Computed values

Calculations on WAs2 (space group P-6m2) with SCAN yield a volume of 18.7 Å³/atom.

Calculations on La2IrTe (space group R-3m) with r²SCAN+rVV10 yield an energy of formation of -1.29 eV/atom.

Calculations on TaNb2VN4 (space group Pmm2) with optB88-vdW yield a volume of 10.5 Å³/atom.

When unstrained BaO2 (I4/mmm) is measured, the refractive index is 1.775 (at 589 nm, middle principal value). Calculations on tetragonal BaO2 (space group I4/mmm) (-3% biaxial strain in the (110) plane) with G0W0+BSE yield a binding energy of the lowest direct exciton of 0.592 eV and a refractive index at 589 nm with excitons of 1.879.